Simulation summary

According to SevenNet-l3i5 (machine-learned potential), the (001) surface of karrooite (MgTi2O5) (Cmcm) (10.1 Å film) has a γ_surf of 1.04 J/m². According to SevenNet-l3i5 (machine-learned potential), a (001)-oriented HfZr2N3 surface (I4/mmm) (d_slab = 6.9 Å) has a γ_surf of 1.26 J/m². According to GGA-PBEsol, a (11-20)-oriented Cd2SSe surface (P3m1) (d_slab = 8.4 Å) has a γ_surf of 0.33 J/m². According to r2SCAN meta-GGA, a (110)-oriented Cs2PtH3F3 surface (Fmm2) (d_slab = 12.4 Å) has a γ_surf of 0.17 J/m². According to GGA-PBEsol, a (110)-oriented InLiO surface (P4/mmm) (d_slab = 10.7 Å) (remark: doubtful: it includes the strain energy of another functional's geometry) has a γ_surf of 0.54 J/m². At the DFT-LDA level, the (10-10) surface of L11 NiCu (R-3m) (4.9 Å film) shows a γ_surf of 2.55 J/m². At the GGA-PBEsol level, a (010)-oriented AuLiTe4 surface (P2/c) (d_slab = 8.8 Å) shows a γ_surf of 0.28 J/m². At the PET-OMAD-S (machine-learned potential) level, a (100)-oriented In3As2Sb surface (I-4m2) (d_slab = 4.4 Å) shows a γ_surf of 0.42 J/m².